{"compound": "Ge₂SiN₄", "space_group": "R3m", "system": "point defect Ga_Si (4-fold site), 1 in 4", "method": "DFT (LDA)", "remark": "doubtful: it includes the strain energy of another functional's geometry", "substitution energy E_sub [eV]": 2.78}
{"compound": "TaVGe", "space_group": "P-62m", "system": "Cr substituting for V, 1 in 9", "method": "hybrid DFT (HSE06)", "remark": "doubtful: it includes the strain energy of another functional's geometry", "substitution energy E_sub [eV]": 1.18}
{"compound": "zinc blende CdS", "space_group": "F4̄3m", "system": "point defect Ge_S, 1 in 16", "method": "r2SCAN+rVV10", "remark": "doubtful: it includes the strain energy of another functional's geometry", "substitution energy E_sub [eV]": 4.30}
{"compound": "Rh₆SrGeAs₃", "space_group": "P6̄m2", "system": "point defect Sb_As, 1 in 9", "method": "r2SCAN+SOC", "remark": "doubtful: it includes the strain energy of another functional's geometry", "substitution energy E_sub [eV]": 0.48}
{"compound": "Pt-Ni-Cu compound PtNiCu₂", "space_group": "I4/mmm", "system": "point defect Zn_Ni, 1 in 8", "method": "DFT (r2SCAN)", "substitution energy E_sub [eV]": -1.09}
{"compound": "Ca-Au-In compound CaAu₂In₂", "space_group": "P1̄", "system": "point defect Cd_In (5-fold site), 1 in 12", "method": "DFT (r2SCAN)", "substitution energy E_sub [eV]": 0.19}
{"compound": "Ca-Pd-Al compound Ca₂PdAl₃", "space_group": "P6₃/mmc", "system": "point defect Na_Ca, 1 in 12", "method": "OFR2", "remark": "doubtful: it includes the strain energy of another functional's geometry", "substitution energy E_sub [eV]": 0.86}
{"compound": "SnGe4SSe4", "space_group": "R3m", "system": "Pb substituting for Sn, 1 in 4", "method": "MACE-MPA-0 (machine-learned potential)", "substitution energy E_sub [eV]": -0.21}
{"compound": "Cd2ZnS2Se", "space_group": "R3", "system": "I substituting for Se (next to 4 Cd), 1 in 4", "method": "hybrid DFT (HSE06)", "substitution energy E_sub [eV]": 1.80}
{"compound": "Ga₂In₂P₃As", "space_group": "Pm", "system": "point defect Pb_In (site 1 of 4), 1 in 8", "method": "MACE-MPA-0 (machine-learned potential)", "substitution energy E_sub [eV]": 1.30}
{"compound": "ZnTe (zinc telluride)", "space_group": "P6₄22", "system": "point defect Au_Zn, 1 in 12", "method": "MS-PBEl", "remark": "doubtful: it includes the strain energy of another functional's geometry", "substitution energy E_sub [eV]": 0.79}
{"compound": "Ta2Nb3CN4", "space_group": "P-6m2", "system": "Se substituting for N (next to 3 Nb and 3 Ta), 1 in 16", "method": "hybrid DFT (HSE06)", "substitution energy E_sub [eV]": 3.91}